DFT results

Compound  Case  Method  Remark  Maximum Gibbs energy rise from the reactants or any minimum to a later transition state at 25 °C [kJ mol⁻¹]
aqueous Si-Si bond oxidation by H2O2 with added HF in the Si(SiH3)2(OH)-SiH3 cluster used to model silicon  3 further explicit waters, etchant at 1 mol/L, its parts already together, an alternative to the lowest path found, multistep oxidation  PBE0-D3(BJ)/SMD//B3LYP-D4  this method missed its lab check  91.8